DFT results

According to PBEsol + harmonic transition-state theory on rescaled r2SCAN geometries and vibrations, interstitial Cl diffusion in Ti₂CN [I4₁/amd] (Cl on the C site with that C atom displaced, slowest direction, in the (001) plane) (remark: not checked against measurements; the lowest interstitial has a host atom off its site, which may take a high barrier to reach; in the undisturbed crystal it would dissolve less, bind to vacancies much more strongly and perhaps move faster; the small cell strains the interstitial, raising its energy; the small cell strains the saddle, raising its energy; a lower path may have been missed; most of the impurity would be trapped at vacancies, so a measured diffusivity would be lower; reaching this path from the most stable site may cost more) has a base-10 logarithm of the diffusivity D (m²/s) at 100 °C of -70.1, a base-10 logarithm of the diffusivity D (m²/s) at 400 °C of -42.2, a base-10 logarithm of the diffusivity D (m²/s) at 800 °C of -29.3, a diffusion E_a (local Arrhenius slope, 400 °C) of 4.63 eV and a log₁₀[D₀/(m² s⁻¹)] at 400 °C of -7.5.
According to PBEsol + harmonic transition-state theory on rescaled r2SCAN geometries and vibrations, one bromine atom introduced into the amorphous Ti₃₅Si₂₂N₄₃ structure (neglecting quantum-mechanical tunneling, mean for the set of cells) (remark: not checked against measurements; a site's energy may be too low, if the glass itself settled; a saddle's energy may be too low, if the glass itself settled; a most stable site has a host atom moved to another place, and a lower one may have been missed; leaves out a cell with no converged saddle; for H in metallic glasses such barriers are mostly above the measured ones; a learned potential made the glass; may be off by several orders of magnitude) has a lg(D/(m²·s⁻¹)) at 25 °C of -89.4, a lg(D/(m²·s⁻¹)) at 100 °C of -72.9 and a lg(D/(m²·s⁻¹)) at 400 °C of -43.7.
At the PBEsol + harmonic transition-state theory on rescaled r2SCAN geometries and vibrations level, F migration by the interstitial mechanism in Nb4N3 [I4/mmm] (at rest F takes a site of N and pushes that atom out, in the slowest direction, nearly isotropic) (remark: not checked against measurements; the lowest interstitial has a host atom off its site, which may take a high barrier to reach; most of the impurity would be trapped at vacancies, so a measured diffusivity would be lower) shows a base-10 logarithm of the diffusivity D (m²/s) at 100 °C of -50.7, a base-10 logarithm of the diffusivity D (m²/s) at 400 °C of -31.3, a base-10 logarithm of the diffusivity D (m²/s) at 800 °C of -22.2, a diffusion E_a (local Arrhenius slope, 400 °C) of 3.24 eV and a log₁₀[D₀/(m² s⁻¹)] at 400 °C of -7.0.
At the r2SCAN + harmonic transition-state theory level, H migration by the interstitial mechanism in Ta5N6 [P63/mcm] (no tunneling, in the fastest direction, along [001]) (remark: not checked against measurements; the real crystal is probably full of vacancies, unlike this ideal one; most of the impurity would be trapped at vacancies, so a measured diffusivity would be lower) shows a base-10 logarithm of the diffusivity D (m²/s) at 100 °C of -28.4, a base-10 logarithm of the diffusivity D (m²/s) at 400 °C of -18.3, a base-10 logarithm of the diffusivity D (m²/s) at 800 °C of -13.6, a diffusion E_a (local Arrhenius slope, 400 °C) of 1.69 eV and a log₁₀[D₀/(m² s⁻¹)] at 400 °C of -5.7.
According to r2SCAN+rVV10 + harmonic transition-state theory on rescaled r2SCAN geometries and vibrations, Ar migration by the interstitial mechanism in ZrSi2 [Cmcm] (at rest Ar takes a site of Si and pushes that atom out, in the fastest direction, along [100]) (remark: not checked against measurements; the small cell strains the saddle, raising its energy; one saddle of the network is mostly a move of host atoms, with an assumed prefactor; most of the impurity would be trapped at vacancies, so a measured diffusivity would be lower; reaching this path from the most stable site may cost more) has a base-10 logarithm of the diffusivity D (m²/s) at 100 °C of -18.2, a base-10 logarithm of the diffusivity D (m²/s) at 400 °C of -13.2, a base-10 logarithm of the diffusivity D (m²/s) at 800 °C of -11.0, a diffusion E_a (local Arrhenius slope, 400 °C) of 0.82 eV and a log₁₀[D₀/(m² s⁻¹)] at 400 °C of -7.1.
According to RPBE + harmonic transition-state theory on rescaled r2SCAN geometries and vibrations, Ar migration by the interstitial mechanism in PtAl2 [Fm-3m] (at rest Ar takes a site of Pt and pushes that atom out) (remark: not checked against measurements; the lowest interstitial has a host atom off its site, which may take a high barrier to reach; in the undisturbed crystal it would dissolve less, bind to vacancies much more strongly and perhaps move faster; the saddle has a very soft mode, so its vibrations are rough; one saddle of the network is mostly a move of host atoms, with an assumed prefactor; reaching this path from the most stable site may cost more) has a base-10 logarithm of the diffusivity D (m²/s) at 100 °C of -27.3, a base-10 logarithm of the diffusivity D (m²/s) at 400 °C of -18.2, a base-10 logarithm of the diffusivity D (m²/s) at 800 °C of -13.9, a diffusion E_a (local Arrhenius slope, 400 °C) of 1.52 eV and a log₁₀[D₀/(m² s⁻¹)] at 400 °C of -6.7.
At the r2SCAN+rVV10 + harmonic transition-state theory on rescaled r2SCAN geometries and vibrations level, interstitial Ar diffusion in titanium silicide (TiSi) [Pnma] (along [001], the slowest diffusion direction) (remark: not checked against measurements; the small cell strains the interstitial, raising its energy; the small cell strains the saddle, raising its energy; the barrier for three-dimensional diffusion is at rougher settings; one hop wasn't confirmed by a DFT saddle, so a barrier may be higher; most of the impurity would be trapped at vacancies, so a measured diffusivity would be lower) shows a base-10 logarithm of the diffusivity D (m²/s) at 100 °C of -34.5, a base-10 logarithm of the diffusivity D (m²/s) at 400 °C of -22.1, a base-10 logarithm of the diffusivity D (m²/s) at 800 °C of -16.3, a diffusion E_a (local Arrhenius slope, 400 °C) of 2.06 eV and a log₁₀[D₀/(m² s⁻¹)] at 400 °C of -6.6.
According to r2SCAN + harmonic transition-state theory, interstitial Ar diffusion in titanium aluminum nitride (TiAlN₂) [I4₁/amd] (Ar on the N site with that N atom displaced, slowest direction, along [001]) (remark: not checked against measurements; the small cell strains the interstitial, raising its energy; the small cell strains the saddle, raising its energy; most of the impurity would be trapped at vacancies, so a measured diffusivity would be lower) has a base-10 logarithm of the diffusivity D (m²/s) at 100 °C of -40.2, a base-10 logarithm of the diffusivity D (m²/s) at 400 °C of -25.1, a base-10 logarithm of the diffusivity D (m²/s) at 800 °C of -18.2, a diffusion E_a (local Arrhenius slope, 400 °C) of 2.49 eV and a log₁₀[D₀/(m² s⁻¹)] at 400 °C of -6.4.
At the PBEsol + harmonic transition-state theory on rescaled r2SCAN geometries and vibrations level, interstitial N diffusion in Re [P6₃/mmc] (direction of minimum diffusivity, lying in the (001) plane) (remark: the same calculation in r2SCAN missed its lab check on diffusivities) shows a base-10 logarithm of the diffusivity D (m²/s) at 100 °C of -33.2, a base-10 logarithm of the diffusivity D (m²/s) at 400 °C of -20.9, a base-10 logarithm of the diffusivity D (m²/s) at 800 °C of -15.2, a diffusion E_a (local Arrhenius slope, 400 °C) of 2.05 eV and a log₁₀[D₀/(m² s⁻¹)] at 400 °C of -5.6.
At the PBEsol + harmonic transition-state theory on rescaled r2SCAN geometries and vibrations level, one chlorine atom introduced into the amorphous W₂N structure (neglecting quantum-mechanical tunneling, mean for the set of cells) (remark: not checked against measurements; the glass itself settled at a site, which makes this unsure; a cell of the glass isn't fully settled; the settled glass's own saddles weren't calculated, which makes the barrier unsure; a most stable site has a host atom moved to another place, and a lower one may have been missed; an unconverged hop may be higher; the glass itself settled at a saddle, which makes this unsure; leaves out a cell with no converged saddle; for H in metallic glasses such barriers are mostly above the measured ones; a learned potential made the glass; may be off by several orders of magnitude) shows a lg(D/(m²·s⁻¹)) at 25 °C of -70.2, a lg(D/(m²·s⁻¹)) at 100 °C of -57.5 and a lg(D/(m²·s⁻¹)) at 400 °C of -35.0.
According to PBEsol + harmonic transition-state theory on rescaled RPBE geometries and vibrations, Cl migration by the interstitial mechanism in Fe [Im-3m] (ferromagnetic) (remark: not checked against measurements; the small cell strains the interstitial, raising its energy; the small cell strains the saddle, raising its energy; most of the impurity would be trapped at vacancies, so a measured diffusivity would be lower) has a base-10 logarithm of the diffusivity D (m²/s) at 100 °C of -7.7, a base-10 logarithm of the diffusivity D (m²/s) at 400 °C of -7.5, a base-10 logarithm of the diffusivity D (m²/s) at 800 °C of -7.4, a diffusion E_a (local Arrhenius slope, 400 °C) of 0.03 eV and a log₁₀[D₀/(m² s⁻¹)] at 400 °C of -7.3.
According to r2SCAN+rVV10 + harmonic transition-state theory on rescaled r2SCAN geometries and vibrations, B migration by the interstitial mechanism in Ti2N [P42/mnm] (in the fastest direction, along [001]) (remark: not checked against measurements; one saddle of the network is mostly a move of host atoms, with an assumed prefactor) has a base-10 logarithm of the diffusivity D (m²/s) at 100 °C of -13.8, a base-10 logarithm of the diffusivity D (m²/s) at 400 °C of -10.9, a base-10 logarithm of the diffusivity D (m²/s) at 800 °C of -9.5, a diffusion E_a (local Arrhenius slope, 400 °C) of 0.48 eV and a log₁₀[D₀/(m² s⁻¹)] at 400 °C of -7.3.
According to RPBE + harmonic transition-state theory on rescaled r2SCAN geometries and vibrations, Cl migration by the interstitial mechanism in TaN [P-6m2] (at rest Cl takes a site of N and pushes that atom out, in the slowest direction, within the (001) plane) (remark: not checked against measurements; the small cell strains the interstitial, raising its energy; the small cell strains the saddle, raising its energy; a lower path may have been missed; most of the impurity would be trapped at vacancies, so a measured diffusivity would be lower; reaching this path from the most stable site may cost more) has a base-10 logarithm of the diffusivity D (m²/s) at 100 °C of -63.3, a base-10 logarithm of the diffusivity D (m²/s) at 400 °C of -38.0, a base-10 logarithm of the diffusivity D (m²/s) at 800 °C of -26.3, a diffusion E_a (local Arrhenius slope, 400 °C) of 4.20 eV and a log₁₀[D₀/(m² s⁻¹)] at 400 °C of -6.6.
According to PBEsol + harmonic transition-state theory on rescaled r2SCAN geometries and vibrations, interstitial P diffusion in titanium aluminum carbide (Ti₂AlC) [P6₃/mmc] (highest-D direction, (001) in-plane) (remark: not checked against measurements; most of the impurity would be trapped at vacancies, so a measured diffusivity would be lower) has a base-10 logarithm of the diffusivity D (m²/s) at 100 °C of -11.1, a base-10 logarithm of the diffusivity D (m²/s) at 400 °C of -8.9, a base-10 logarithm of the diffusivity D (m²/s) at 800 °C of -7.9, a diffusion E_a (local Arrhenius slope, 400 °C) of 0.37 eV and a log₁₀[D₀/(m² s⁻¹)] at 400 °C of -6.2.
At the PBEsol + harmonic transition-state theory on rescaled r2SCAN geometries and vibrations level, one helium atom introduced into the amorphous Ti₄₂Si₈N₅₀ structure (neglecting quantum-mechanical tunneling, mean for the set of cells) (remark: not checked against measurements; a cell of the glass isn't fully settled; the settled glass's own saddles weren't calculated, which makes the barrier unsure; a most stable site has a host atom moved to another place, and a lower one may have been missed; mostly host atoms move at a saddle, so the prefactor is poor; for H in metallic glasses such barriers are mostly above the measured ones; a learned potential made the glass; may be off by several orders of magnitude) shows a lg(D/(m²·s⁻¹)) at 25 °C of -41.8, a lg(D/(m²·s⁻¹)) at 100 °C of -34.8 and a lg(D/(m²·s⁻¹)) at 400 °C of -22.5.
At the RPBE + harmonic transition-state theory on rescaled r2SCAN geometries and vibrations level, interstitial C diffusion in molybdenum nitride (MoN) [Pnma] (C on the N site with that N atom displaced, slowest direction, along [100]) (remark: not checked against measurements; a lower path may have been missed; most of the impurity would be trapped at vacancies, so a measured diffusivity would be lower; reaching this path from the most stable site may cost more) shows a base-10 logarithm of the diffusivity D (m²/s) at 100 °C of -56.5, a base-10 logarithm of the diffusivity D (m²/s) at 400 °C of -34.1, a base-10 logarithm of the diffusivity D (m²/s) at 800 °C of -23.7, a diffusion E_a (local Arrhenius slope, 400 °C) of 3.72 eV and a log₁₀[D₀/(m² s⁻¹)] at 400 °C of -6.2.